Simulation summary

Sc4C3 (#220) by r2SCAN+rVV10 => atomic volume 13.2 A^3/atom
CdZn7Se8 (F-43m) by HSE06 => atomic volume 23.9 A^3/atom